Crystal  Space group  Method  Remark  Result
Ni3Mo  Pm-3n, cubic  MACE-MPA-0 (machine-learned potential)  -  bulk modulus B0 249 GPa
CsPt2Se3  R-3m  DFT-PBEsol  -  formation energy from the elements -0.65 eV per atom
YCoC2  Amm2  DFT-r2SCAN  doubtful  electron-phonon coupling constant λ 0.261; electron MFP at 300 K 5.269 nm
BaPdSiGe2  Fmm2  DFT-HSE06  -  calculated bandgap 0.00 eV